[In(H2PO4)3(H2O)3]⁰(aq) (octahedral, singlet, ligand bound by 3 phosphoryl O, protonated at phosphoryl O ×6; ligand, in any protonation state: phosphate) was studied in ωB97M-V/SMD//B3LYP-D4 with no outer waters, where its lowest Wiberg bond order from In to the ligand's phosphoryl O equals 0.39, its greatest In–phosphoryl O bond order (Wiberg) to the ligand equals 0.41, its In–Ow Wiberg bond index (min) equals 0.28 and its maximum In–OH₂ Wiberg bond index equals 0.31.